Computed values

Σ3 (22-1)/(001)[1-10] asymmetric tilt grain boundary in rock-salt TiC by r²SCAN + Landauer transport (remark: this method missed its lab check on pure metals' clean boundaries) => specific resistance 25.5 fΩ m², 1 − T̄ for electrons incident from the (22-1) grain (T̄ = mean transmission probability) 89.5 %, 1 − T̄ for electrons incident from the (001) grain (T̄ = mean transmission probability) 88.5 %, area-normalized Landauer conductance 0.03484 ×10¹⁵ S/m²